First-principles data

Crystal; Case; Theory; Remark; Highest harmonic frequency from a partial Hessian of the defect atoms only [cm-1]; Atoms-in-molecules (AIM) charge on that chlorine atom [e]
interstitial Cl in amorphous In-Zn oxide (In:Zn = 1:1); charge -1, as a chloride ion, with Cl bonded to Zn at 2.36 Å, Zn at 2.51 Å, Zn at 2.69 Å; DFT-r2SCAN; a learned potential made the glass; 237; -0.69